Computed values

| crystal | case | method | remark | log10 of the defect diffusion coefficient in cm²/s for charge state +1 at 100 °C | log10 of the defect diffusion coefficient in cm²/s for charge state +1 at 200 °C | log10 of the defect diffusion coefficient in cm²/s for charge state +1 at 300 °C | log10 of the defect diffusion coefficient in cm²/s for charge state +1 at 400 °C |
|---|---|---|---|---|---|---|---|
| H interstitial in amorphous InGaZnO$_4$ (cooling rate 270 K/ps) | 168-atom sample no. 8 | HSE06 (relaxed in HSE06) + transition-state theory with r2SCAN prefactors | a learned potential made the glass; the activation energy is too high, to judge by measurements | -16.3 | -13.2 | -11.2 | -9.8 |